DFT results

ordered In₀.₂₅Ga₀.₇₅As (space group Amm2, #38) by PBE0 -> calculated largest energy gap near the Fermi level 1.400 eV, calculated energy gap between occupied and unoccupied states 1.400 eV [lab value: In0.25Ga0.75As (alloy, F-43m): band gap 1.18 eV (film, strained on GaAs, optical measurement)]